Compound	Space group	Method	net magnetization [μB/atom]
tetragonal Hf₂ZrSi₂	P4/mbm	r²SCAN	0.0